Q: What does r2SCAN+rVV10 give for monoclinic TlGaSe2?
A: The 4p-projected electron count per Se site in the occupied bands is 4.5 and the selenium 4p band centre (filled states only, valence band top at zero) is -2.46 eV.

Task: estimate the r2SCAN result for Ba2Pt3NbO12 (C2).
Answer: 5p-projected electron count per Ba site in the occupied bands 5.9, DOS-weighted average of E − E_F over occupied Ba 5p states -11.78 eV, 5d-projected electron count per Pt site in the occupied bands 7.3, DOS-weighted average of E − E_F over occupied Pt 5d states -4.48 eV, 4d-projected electron count per Nb site in the occupied bands 2.6 and DOS-weighted average of E − E_F over occupied Nb 4d states -4.04 eV

Task: estimate the r2SCAN result for BaGa2Sn2 (#139).
Answer: 5p-projected electron count per Ba site in the occupied bands 6.0, DOS-weighted average of E − E_F over occupied Ba 5p states -14.31 eV, 4s-projected electron count per Ga site in the occupied bands 1.2, DOS-weighted average of E − E_F over occupied Ga 4s states -6.76 eV, 4p-projected electron count per Ga site in the occupied bands 2.3 and DOS-weighted average of E − E_F over occupied Ga 4p states -3.56 eV

Q: What does r2SCAN+rVV10 give for La3PaS7 (#63)?
A: The 5d-projected electron count per La site in the occupied bands is 1.7, the 4f-projected electron count per La site in the occupied bands is 0.2, the lanthanum 4f band centre (filled states only, valence band top at zero) is -1.26 eV, the 6d-projected electron count per Pa site in the occupied bands is 2.7, the 5f-projected electron count per Pa site in the occupied bands is 1.7 and the protactinium 5f band centre (filled states only, valence band top at zero) is -1.54 eV.